DFT results

hexagonal close-packed aluminium, (0001)-plane biaxial strain: +0.5% by DFT-PBE -> lowest optical-branch frequency at the BZ center (negative for an imaginary mode) 136.0 cm^-1